Calculated properties

HfZrO4 (space group Pc), F on O's site next to Mg on Hf's site, polar orthorhombic phase, Hf and Zr in alternate (001) planes, charge 0, spin 1/2, on the O site with 1 Hf and 2 Zr at a mean 2.11 Å, about C1 symmetry, nucleus: F with 2 Zr at 2.11 to 2.25 Å and 1 Mg at 2.28 Å, part of the defect, 3.03 Å from the atom with the most spin / HSE06 hybrid DFT (remark: this charge is never the stable one; in a test radical the isotropic part was over 25% off the all-electron value) / ¹⁹F principal hyperfine coupling constant (smallest in magnitude): -5.28 MHz / intermediate-magnitude principal value of the ¹⁹F hyperfine tensor: -5.35 MHz / largest-magnitude principal value of the ¹⁹F hyperfine tensor: 7.55 MHz / AFC^core(¹⁹F): -1.37 MHz